bare (111) face of platinum, reaction C5H14NSi* + H2O → SiMe3(NMe2) + OH* at a full inhibitor layer of (dimethylamino)trimethylsilane (bound by SiMe3(NMe2) → SiC5H14N* + ½ H2; 1.8 per nm²), 1.67 nm² surface unit cell; rev-vdW-DF2//r²SCAN+rVV10 (remark: r2SCAN+rVV10 missed its lab check on layers' densities and losses); E_a from the adsorbed state: 1.46 eV; transition-state energy relative to the separated reactants: 1.16 eV; ΔE_r for forming the adsorbed products from the non-interacting reactants: 0.54 eV; energy of the separated products relative to the separated reactants: 1.47 eV; desorption energy of the gaseous by-product: 0.94 eV
Ge(100)-(2×1), with one H on each dimer atom, reaction Ge-H* + PH3 → Ge-PH2* + H2, 1.28 nm² cell; rev-vdW-DF2//r²SCAN+rVV10 (remark: r2SCAN+rVV10 missed its lab check on barriers); E_a from the adsorbed state: 1.93 eV; transition-state energy relative to the separated reactants: 1.72 eV
(110) surface of niobium carrying 7.3 F per nm² on the terrace, etch step *NbOF2 + *F → NbOF3(g) (the Nb is an adatom, and takes F from the terrace), surface unit cell of 1.23 nm²; rev-vdW-DF2//r²SCAN+rVV10 (remark: not checked against measurements; a higher saddle may lie on the way; its electronic state is in doubt); activation barrier: 0.20 eV; energy barrier of the back reaction from the adsorbed products: 0.05 eV; max_(i<j) (E_j − E_i) along the reaction path, including desorption: 2.69 eV
pristine TiN(100), reaction Hf(MeCp)2Me(OMe) → Hf(MeCp)2Me* + OMe* (Hf(MeCp)2Me(OMe) = methoxo(methyl)bis(methylcyclopentadienyl)hafnium), 1.16 nm² surface unit cell; optB88-vdW//r²SCAN+rVV10 (remark: r2SCAN+rVV10 missed its lab check on barriers); E_a from the adsorbed state: 1.00 eV; transition-state energy relative to the separated reactants: -0.34 eV
β-Si3N4(0001) with 6.0 NH2 and 6.0 NH per nm², etch step (*N)2(*NH)SiF + HF(g) + H2O(g) → (*N)2SiF2···*NH2 + H2O(g) (HF adding across the Si-N back bond (to *NH), with H2O as the proton's relay; biaxially strained by +4%), 1.62 nm² cell; RPBE//r²SCAN+rVV10 (remark: r2SCAN+rVV10 missed its lab check on barriers; the saddle covers only part of the step); energy barrier from the adsorbed reactants to the transition state: 1.36 eV; transition-state energy relative to the separated reactants: 0.66 eV; energy barrier for the back reaction from the adsorbed product complex: 0.28 eV; ΔE_overall (maximum of later-state minus earlier-state energy, incl. desorption): 1.36 eV
dimerized Si(100)-(2×1) slab bearing one OH per dimer along one side of the row and one H per dimer along the other, reaction BuSH → SBu* + H* (by S-H scission, opening one of the surface's Si-Si bonds; BuSH = butanethiol), 1.18 nm² surface unit cell; ωB97M-V//r²SCAN+rVV10 (remark: r2SCAN+rVV10 missed its lab check on barriers); E_a from the adsorbed state: 1.79 eV; transition-state energy relative to the separated reactants: 1.14 eV
amorphous WO3 with 4.1 OH per nm² (a model of tungsten's native oxide), carrying the product of O-H* + Ru(EtCp)2 → O-Ru(EtCp)* + EtCpH, reaction Ru(EtCp)* + H2 → RuH(EtCp)* + H* (with that H on an atom that held the fragment), 1.46 nm² cell; HSE06-D3(BJ)//r²SCAN+rVV10 (remark: not checked against measurements; its electronic state is in doubt; may be too low, as electrons probably enter the slab's coarsely sampled conduction band; one patch of a glass that a learned potential made); E_a from the adsorbed state: 1.46 eV; transition-state energy relative to the separated reactants: 1.00 eV; ΔE_r for forming the adsorbed products from the non-interacting reactants: 0.26 eV
hydroxylated wurtzite ZnO(0001) with 5.6 bridging OH/nm², reaction O-H* + ZrCp(NMe2)3 → O-Zr(C5H5)(NMe2)2* + HNMe2 (first ligand exchange), surface cell area 1.08 nm²; r²SCAN+rVV10 (remark: this method missed its lab check on barriers; other bonds change too; the polar slab has an unscreened field); activation barrier from the adsorbed state: 0.32 eV; transition-state energy relative to the separated reactants: -2.05 eV; reverse barrier height with respect to the products in their adsorbed state: 0.65 eV; ΔE‡_overall, largest rise from any state to a subsequent one, desorption step included: 0.45 eV
Ti(0001) with 5.1 Cl per nm² on its terrace, etch step *TiCl2 + *Cl → TiCl3(g) (the Ti is an adatom, and takes Cl from the terrace), 1.19 nm² cell; rev-vdW-DF2//r²SCAN+rVV10 (remark: not checked against measurements; a higher saddle may lie on the way; its electronic state is in doubt; r2SCAN+rVV10's magnetism here may be an artefact); activation barrier: 0.28 eV
Cl-covered Si(001)-2×1, with one Ge atom just under the site, reaction GeH4(g) + Cl* → H* + GeH3Cl(g) (exchange with a surface group; the two bonds swap partners) at a surface Si atom, 2.36 nm² cell; ωB97M-V//r²SCAN+rVV10 with a CCSD(T) cluster correction (remark: not checked against measurements); activation barrier from the adsorbed state: 1.79 eV; transition-state energy relative to the separated reactants: 1.65 eV; reverse barrier height with respect to the products in their adsorbed state: 1.54 eV; ΔE‡_overall, largest rise from any state to a subsequent one, desorption step included: 1.79 eV
clean Si(001)-2×1, strained by +3.0% in its plane, reaction Ga (adatom) + Si (top layer) → Ga (top layer) + Si (adatom) (an adatom's exchange into the top layer), 2.51 nm² cell; RPBE//r²SCAN+rVV10 (remark: not checked against measurements; a bare dimer is flat rather than buckled in some state; on this stretched face a flat dimer may be lower); activation barrier: 1.51 eV; ΔE‡_rev: 1.20 eV
hydrogen-passivated germanium (001) surface with 2×1 periodicity, reaction SiCl2(g) + H* → SiHCl2* (insertion in a surface bond) at a surface Sn atom next to Ge, surface cell area 2.56 nm²; r²SCAN+rVV10 (remark: not checked against measurements); activation barrier from the adsorbed state: 0.49 eV; transition-state energy relative to the separated reactants: -0.33 eV; ΔE‡_rev: 1.88 eV
otherwise clean Si(001) 2×1 surface with one substitutional Sn atom dimerised with the first atom, reaction H* + H* → H2(g) (recombinative desorption) at neighbouring atoms of two dimers in one row (Si-H and Si-H), surface cell area 2.36 nm²; RPBE//r²SCAN+rVV10 (remark: r2SCAN+rVV10 missed its lab check on barriers); activation barrier: 1.89 eV; reverse barrier height with respect to the products in their adsorbed state: 0.39 eV
α-cristobalite SiO2(101) with 4.9 single silanols per nm², reaction O-AlMe(OiPr)* + O3 → O-AlMe(OCMe2-OOOH)* (oxidant's insertion; following O-H* + AlMe2(OiPr) → O-AlMe(OiPr)* + CH4; the grafted Al is bonded to one O and one OH of the surface), 1.63 nm² cell; RPBE//r²SCAN+rVV10 (remark: not checked against measurements; a lower path may exist; a spin crossing wasn't calculated; one determinant describes ozone poorly; the saddle covers only part of the step); activation barrier from the adsorbed state: 0.32 eV; transition-state energy relative to the separated reactants: 0.40 eV
otherwise H-terminated diamond (111) surface, reaction C2H2(g) → C2H2* (addition to dangling bonds; one C atom bonds to each site) at two neighbouring top atoms (bare C and bare C), surface cell area 0.88 nm²; RPBE//r²SCAN+rVV10 (remark: r2SCAN+rVV10 missed its lab check on barriers; a spin crossing wasn't calculated; its electronic state is in doubt); activation barrier from the adsorbed state: 0.14 eV; ΔE‡_rev: 3.88 eV; effective energy barrier (largest climb from any state to any later state on the path): 0.32 eV
(3 NH2 + 1 NH3) per 4 top Al atoms on AlN(0001), reaction N-H* + HfCp2Me2 → N-Hf(C5H5)Me2* + CpH (HfCp2Me2 = bis(cyclopentadienyl)dimethylhafnium), 1.00 nm² surface unit cell; optB88-vdW//r²SCAN+rVV10 (remark: r2SCAN+rVV10 missed its lab check on barriers; crowded by its periodic images; the polar slab has an unscreened field); E_a from the adsorbed state: 2.45 eV; transition-state energy relative to the separated reactants: 1.63 eV